DFT results

MACE-MPA-0 (machine-learned potential) run on orthorhombic Pt₂Mg₄YSr [Amm2, orthorhombic], -2% uniaxial deformation along [100] finished: cell volume per atom = 23 Å^3/atom
PET-OMat-S (machine-learned potential) run on tetragonal AgCoLa₂ [P4/mmm, tetragonal] finished: lowest optical phonon frequency at Γ (imaginary shown as negative) = 40.21 1/cm
HSE06 run on monoclinic Hg₂PdK₂Cl₈ [C2/m, monoclinic], +3% biaxial strain parallel to (100) finished: calculated energy band gap = 3.5 eV
SevenNet-0 (machine-learned potential) run on tetragonal Pd₈Ta [I4/mmm, tetragonal] finished: c44 = 57.91 GPa, ν (Hill average) = 0.386, longitudinal wave speed cL in a polycrystal = 4.237 km/s, transverse wave speed cT in a polycrystalline solid = 1.824 km/s, Debye temperature (elastic) = 245.6 K
PBEsol run on n = 2 Ruddlesden–Popper Hf₂Ba₃S₇ finished: electron effective mass m* = 0.23 m_e
r²SCAN run on cubic neptunium monosulfide [Fm3̄m, cubic] finished: net magnetization = 2.1 μ_B/atom
PBEsol run on monoclinic KCsGe₂H₆ [Pm, monoclinic] finished: bulk modulus B0 = 12 GPa
PET-MAD-S 1.6 (machine-learned potential) run on MgZr4N5 [Immm] finished: bulk modulus B0 = 216 GPa
HSE06 run on tetragonal Fe₂Y₃B₂N₃ [I4/mmm, tetragonal], spin-polarized, FM finished: net magnetization = 0.3 μ_B/atom
rSCAN run on rhombohedral Cr₃V₃Sb₂ [R32, rhombohedral], at 10 GPa finished: density of electronic states g(E) within roughly 0.2 eV on either side of the Fermi level = 0.727 states/eV per atom
r²SCAN run on tetragonal TlMg₅Ag₄ [P4/mmm, tetragonal] finished: cell volume per atom = 19 Å^3/atom
HSE06 run on Nb8Pd [Fmmm] finished: cell volume per atom = 17 Å^3/atom
SCAN run on hexagonal VNiSb₂ [P6₃/mmc, hexagonal] finished: density of electronic states g(E) within roughly 0.2 eV on either side of the Fermi level = 0.619 states/eV per atom
HSE06 run on trigonal Cu₂LuLaO₄ [P3̄m1, trigonal] finished: ρ = 6.361 g/cc, nearest-neighbor distance averaged over all atoms = 1.952 Å, unit-cell parameter a = 3.649 Å, c lattice constant = 11.43 Å, ⟨d⟩ from the Lu site to its 6 NNs = 2.310 Å
r²SCAN run on tetragonal GaAlAu₁₀Sr₂ [P4̄m2, tetragonal], -3% uniaxial deformation along [001] finished: cell volume per atom = 20 Å^3/atom
PBEsol run on tetragonal Ga₆NiSr [P4/mmm, tetragonal], at the lattice parameters of CaNiGa₆ finished: bulk modulus B0 = 88 GPa
r²SCAN run on ordered GeS₁.₅Te₀.₅, sheet, both in-plane lattice constants changed by -1.6% finished: nearest-neighbor distance averaged over all atoms = 2.442 Å, separation of the outermost nuclei along the surface normal = 3.859 Å, distance from tellurium to the closest atom in its first coordination shell = 2.742 Å, maximum first-shell Te–neighbour separation r_max = 2.826 Å
HLE17 run on monoclinic C₄H₄O₂ [P2₁, monoclinic] finished: electron effective mass m* = 2.67 m_e
LDA run on trigonal InBN₂ [P3m1, trigonal] (remark: doubtful: it includes the strain energy of another functional's geometry) finished: formation energy = 0.5 eV/atom
SCAN run on CsK2TlCl4 [P2/m], +1.5% biaxial strain in the (010) plane finished: electron effective mass m* = 0.73 m_e
PBEsol run on orthorhombic BiNa₂Cs [Pmmn, orthorhombic] finished: ρ = 4.050 g/cc, nearest-neighbor distance averaged over all atoms = 3.420 Å, unit-cell parameter a = 5.475 Å, b = 7.539 Å, c lattice constant = 7.706 Å, ⟨d⟩ from the Cs site to its 16 NNs = 4.321 Å
r2SCAN+rVV10 run on monoclinic Pb₆SSeTe₄ [Cm, monoclinic], -3% biaxial strain parallel to (100) finished: calculated energy band gap = 0.6 eV
PET-OMAD-S (machine-learned potential) run on orthorhombic AlZr₃S [Cmcm, orthorhombic] (remark: doubtful: it relaxed to a cell whose proportions differ from the given one's by over 8%) finished: bulk modulus B0 = 110 GPa
r2SCAN+D4 run on cubic silicon tetrachloride [I4̄3m, cubic], at 1 GPa finished: directionally averaged hole effective mass (harmonic mean) = 1.714 m_e